First-principles data

* Cs5F4Cl [#12], [100], [010] shear strain component = +1.12%: DFT-PBEsol strain energy 0.152 meV atom⁻¹, shear stress component 0.151 GPa
* marcasite-type iron diselenide, +1% (010) biaxial strain: DFT-r2SCAN strain energy 3.041 meV atom⁻¹, mean in-plane stress σ_∥ (positive = tensile) 3.026 GPa
* Sn2Ge2S3Se [Cm], +2% biaxial strain in the (001) plane, other dimensions held: DFT-r2SCAN (remark: doubtful: it relaxed to a cell whose proportions differ from the given one's by over 8%) strain energy 4.855 meV atom⁻¹, mean in-plane stress σ_∥ (positive = tensile) 1.515 GPa
* Ge [P43212], +1.5% biaxial strain in the (001) plane: DFT-PBEsol strain energy 4.342 meV atom⁻¹, mean in-plane stress σ_∥ (positive = tensile) 2.212 GPa
* scheelite LuNbO4 [I41/a], +1% biaxial strain in the (001) plane, other dimensions held: PET-MAD-S 1.6 (machine-learned potential) strain energy 2.764 meV atom⁻¹, mean in-plane stress σ_∥ (positive = tensile) 3.645 GPa
* NiCoO2 [#166], (0001) in-plane biaxial strain of +3.6%, no out-of-plane cell relaxation: rigid-ion Morse (force field) strain energy 14.75 meV atom⁻¹, mean in-plane stress σ_∥ (positive = tensile) 4.547 GPa
* CdHgS2 [#5], -1.2% (010) biaxial strain: PET-MAD-S 1.6 (machine-learned potential) strain energy 1.531 meV atom⁻¹, mean in-plane stress σ_∥ (positive = tensile) -0.904 GPa
* ruthenium dioxide [#136], (110) in-plane biaxial strain of +3%, no out-of-plane cell relaxation: SevenNet-l3i5 (machine-learned potential) strain energy 38.10 meV atom⁻¹, mean in-plane stress σ_∥ (positive = tensile) 17.67 GPa